PBE+U gives monoclinic Ca$_{5}$Mn$_{4}$CO$_{13}$ in Pm, monoclinic a formation energy of -2.60 eV per atom.
DFT (PBEsol) predicts that hexagonal hafnium molybdenum telluride HfMoTe$_{4}$ in P-6m2, hexagonal (remark: doubtful: it includes the strain energy of another functional's geometry) has a formation energy of -0.44 eV per atom.
DFT-LDA predicts that tetragonal lead hafnium titanium oxide Pb$_{2}$HfTiO$_{6}$ in P4mm, tetragonal (remark: doubtful) has a formation energy of -2.79 eV per atom.
DFT (PBE) gives pyrite-type CdSe$_{2}$ in Pa-3, cubic (remark: doubtful: it includes the strain energy of another functional's geometry) a formation energy of -0.33 eV per atom.